Computed values

We ran PBEsol+D3(BJ) on a neutral missing Ge atom in CuGeAsTe in R3m, rhombohedral (28-atom simulation cell) and found that its density of states within about 0.4 eV of the Fermi energy is 0.372 states/eV per atom.
We ran HSE06 on Pt$_6$Cu$_5$Sb(001) surface in Immm, orthorhombic (11.9 Å slab) and found that its density of states within about 0.2 eV of the Fermi energy is 0.288 states/eV per atom.
When AgTlS$_2$ in I$\bar{4}$2d, tetragonal is calculated with r²SCAN, the formation energy per atom is -0.23 eV atom⁻¹.
We ran PET-OMat-S+D3(BJ) (machine-learned potential) on L12 Pd$_3$Sn(311) surface (7.2 Å slab) and found that its surface energy σ is 2.02 J/m^2.